Simulation summary

r2SCAN+rVV10 run on Ag2MgGeTe4 (No. 82) finished: net magnetic moment μ = 0.00 μB/atom
r2SCAN+rVV10 run on TlBi3Te2I6 (No. 2) finished: shear modulus μ = 7 GPa, Young's modulus (Y) = 18 GPa
DFT-r2SCAN run on BaMgSi (No. 129) finished: net magnetic moment μ = 0.00 μB/atom
DFT-r2SCAN run on SiO2 (No. 217) finished: high-frequency dielectric constant = 1.88, frequency of the lowest Γ-point optical mode = 89 cm^-1, frequency of the highest optical mode at the Γ point (LO–TO splitting included) = 1230 cm^-1, average polar-mode frequency ⟨ω⟩ = 552 cm^-1; vs expt.: SiO2 (amorphous): electronic permittivity 2.25